With SCAN+rVV10, we obtain for ordered Ba1.5Sr0.5Au2Sn (C2) an electronic DOS in a window of about ±0.4 eV centered on the Fermi energy of 0.375 states/eV per atom.
Calculations on CuMoO4-III (010) (slab thickness = 14.5 Å) with v2-sregTM (remark: not the ground state) yield a VBM depth below vacuum of 6.8 eV.
With DFT (PBEsol), we obtain for a neutral Sc interstitial in Sc3RuGa3Ge2 (P31m) (54-atom cell, from the pure elements) a formation energy E_f of 2.6 eV.
Calculations on a neutral Co interstitial in InCoTiSe3 (P21/m) (36-atom cell) with hybrid DFT (HSE06) yield an electronic DOS in a window of about ±0.4 eV centered on the Fermi energy of 0.098 states/eV per atom, an electron spin polarization in an energy window around EF of -30.98 %, a total magnetic moment per cell of 12.97 μ_B and a maximum site-projected spin moment of 1.969 μ_B.
With rVV10, we obtain for Ca1 Mg6 Y2 (11-20) (P6/mmm) (slab thickness = 13.5 Å) (remark: doubtful: it includes the strain energy of another functional's geometry) a surface energy per unit area of 0.9 J/m^2.
Calculations on the neutral point defect C_i in Ag2 Al7 Ca3 (R-3m) (48-atom simulation cell, with respect to the elemental phases) with MS-PBEl (remark: doubtful: it includes the strain energy of another functional's geometry) yield a formation energy E_f of 1.9 eV.
Calculations on the (110) surface of Ti2MnIn (P4/mmm) (8.5 Å film) with HISS yield an electronic DOS in a window of about ±0.2 eV centered on the Fermi energy of 0.300 states/eV per atom.
With hybrid DFT (HSE06), we obtain for ordered Hg0.2Zn0.8Se0.4Te0.6 (11-20) (R3m) (slab thickness = 8.5 Å) an average nearest-neighbor distance of 2.545 Å, a z_max − z_min of the slab's atomic positions of 7.704 Å and a minimum interatomic distance of 2.405 Å.
Calculations on a neutral Ru vacancy in Ta2W2Ru (I4/mmm) (25-atom cell) with DFT (r2SCAN) yield an average outward displacement of the defect's nearest neighbors of -0.059 Å and a largest displacement magnitude among host-lattice atoms of 0.060 Å.
Calculations on W substituting for Zr (site 2 of 2) in Zr4NbC5 (I4/mmm) (12.5% W) with DFT (r2SCAN) yield an electronic DOS in a window of about ±0.4 eV centered on the Fermi energy of 0.267 states/eV per atom.
With hybrid DFT (HSE06), we obtain for Co5 Ga4 Mg1 (110) (P4/mmm) (slab thickness = 6.1 Å) (remark: doubtful: it includes the strain energy of another functional's geometry) a surface energy per unit area of 0.6 J/m^2.
With WC, we obtain for the neutral point defect Al_Pt in Al2 Pt1 Rh1 (Cmmm) (supercell of 32 atoms) an electronic DOS in a window of about ±0.4 eV centered on the Fermi energy of 0.339 states/eV per atom.
With DFT (r2SCAN), we obtain for the neutral point defect V_Zn (6-fold site) in Ga3 Sr3 Zn8 (P-1) (28-atom simulation cell, with respect to the elemental phases) a formation energy E_f of 0.7 eV.
With hybrid DFT (HSE06), we obtain for a neutral Cu vacancy (site 1 of 3) in Cu5Ge (C2/m) (36-atom cell) an electronic DOS in a window of about ±0.4 eV centered on the Fermi energy of 0.235 states/eV per atom.
Calculations on the neutral point defect V_Rh in Ga1 Mg4 Rh1 (I4/mcm) (supercell of 24 atoms) with DFT (PBEsol) yield an electronic DOS in a window of about ±0.4 eV centered on the Fermi energy of 0.400 states/eV per atom.
Calculations on the neutral point defect Ni_Si (9-fold site) in Hf1 Ni6 Si4 (P-6m2) (supercell of 33 atoms) with r2SCAN+rVV10 (remark: doubtful: the average over energy may be far from the value at the Fermi level itself, and can even change the other way) yield an electronic DOS in a window of about ±0.4 eV centered on the Fermi energy of 0.531 states/eV per atom.